Simulation summary

According to PBEsol, BaSr<sub>2</sub>SnC (space group P4/mmm, tetragonal) has a density of states within about 0.2 eV of the Fermi level of 1.105 states/eV per atom, a shear modulus (Hill average) of 20.87 GPa, a Young's modulus (Hill average) of 51.84 GPa, an elastic constant C11 of 70.36 GPa, an elastic constant C12 of 15.68 GPa and an elastic constant C13 of 24.38 GPa.
According to PBEsol, PtPd<sub>2</sub> (space group P-3m1, trigonal) has a density of states within about 0.2 eV of the Fermi level of 1.944 states/eV per atom, a mean Fermi velocity of 3.065 10⁵ m/s, a Drude plasma energy (mean over directions) of 7.344 eV, a Drude plasma energy (in the basal plane) of 7.435 eV, a Drude plasma energy (along c) of 7.160 eV and a resistivity times mean free path, ρλ (mean over directions) of 4.365 10⁻¹⁶ Ω m².
According to OFR2, FeAgO<sub>4</sub> (space group I-4, tetragonal) has a density of states within about 0.2 eV of the Fermi level of 0.480 states/eV per atom, a spin polarisation near the Fermi level of 78.91 % and a largest spin moment on one atom of 0.788 μB.
At the PBEsol level, Sc<sub>2</sub>PtAg (space group P4/mmm, tetragonal) (remark: doubtful) shows a density of states within about 0.2 eV of the Fermi level of 0.729 states/eV per atom and a mean Fermi velocity of 5.026 10⁵ m/s.
At the PBEsol+SOC level, PtAg (space group P-3m1, trigonal) (on the lattice of AuAg) shows a density of states within about 0.2 eV of the Fermi level of 0.787 states/eV per atom and a mean Fermi velocity of 4.086 10⁵ m/s.
At the AM05 level, HfV<sub>2</sub>N (space group P4/nmm, tetragonal) shows a density of states within about 0.2 eV of the Fermi level of 0.894 states/eV per atom.
According to PBEsol, Ag<sub>2</sub>PdSn (space group Amm2, orthorhombic) has a density of states within about 0.2 eV of the Fermi level of 0.390 states/eV per atom, a mean Fermi velocity of 7.848 10⁵ m/s, a Drude plasma energy (mean over directions) of 6.268 eV and a resistivity times mean free path, ρλ (mean over directions) of 10.85 10⁻¹⁶ Ω m².
According to r2SCAN, Mo<sub>6</sub>RhAg (space group Pm-3, cubic) has a density of states within about 0.2 eV of the Fermi level of 1.130 states/eV per atom.
According to GAM, HfNb2CN2 (space group Immm) has a density of states within about 0.2 eV of the Fermi level of 0.328 states/eV per atom.
According to LDA (VWN), TaRhNi<sub>2</sub> (space group P4/mmm, tetragonal) has a density of states within about 0.2 eV of the Fermi level of 0.369 states/eV per atom and a mean Fermi velocity of 2.481 10⁵ m/s.
At the HSE06 level, NbW<sub>2</sub>Ir<sub>3</sub> (space group P4/mmm, tetragonal) shows a density of states within about 0.2 eV of the Fermi level of 0.425 states/eV per atom.
At the r2SCAN level, ordered Zr<sub>0.5</sub>Ti<sub>0.5</sub>N (space group R-3m, rhombohedral) shows a density of states within about 0.2 eV of the Fermi level of 0.393 states/eV per atom, a mean Fermi velocity of 6.736 10⁵ m/s, a Drude plasma energy (mean over directions) of 7.429 eV, a Drude plasma energy (in the basal plane) of 7.322 eV, a Drude plasma energy (along c) of 7.637 eV and a resistivity times mean free path, ρλ (mean over directions) of 7.052 10⁻¹⁶ Ω m².